Simulation summary

MgZnSi [F4̄3m, no. 216]; BEEF-vdW; density of states within about 0.4 eV of the Fermi level: 0.113 states/eV per atom; highest zone-centre vibration of the computed cell: 312.7 cm⁻¹
Ba₃Mg₄O₇ [Immm, no. 71]; DFT-r2SCAN; density of states within about 0.4 eV of the Fermi level: 0.087 states/eV per atom
Pb2GeSi9 [P3m1]; OFR2; density of states within about 0.4 eV of the Fermi level: 0.186 states/eV per atom
SnTiPtSe₆ [R3, no. 146]; rev-vdW-DF2; density of states within about 0.4 eV of the Fermi level: 0.393 states/eV per atom; highest zone-centre vibration of the computed cell: 229.7 cm⁻¹
TiVGe [P4/nmm]; TM; density of states within about 0.4 eV of the Fermi level: 0.584 states/eV per atom
Cu₃BiSe₄ [I4̄2m, no. 121]; BEEF-vdW; density of states within about 0.4 eV of the Fermi level: 0.654 states/eV per atom
zinc-blende SnGe; SOGGA11; density of states within about 0.4 eV of the Fermi level: 0.091 states/eV per atom; highest zone-centre vibration of the computed cell: 231.1 cm⁻¹
PtCo₂NiGe₂ [Pmm2, no. 25]; DFT-HSE06 (remark: doubtful: the cell isn't fully relaxed); density of states within about 0.4 eV of the Fermi level: 0.287 states/eV per atom; spin polarisation near the Fermi level: -4.11 %; largest spin moment on one atom: 1.903 μB; energy of mixing from PtNi3Ge2 and PtCo3Ge2 in the P4mm structure: 27.50 meV/atom